r2SCAN meta-GGA run on Ge2OF5 (C2/m) finished: electrons per atom (filled shells, F 2p) = 5.6, band centre from the valence band top (filled shells, F 2p) = -3.12 eV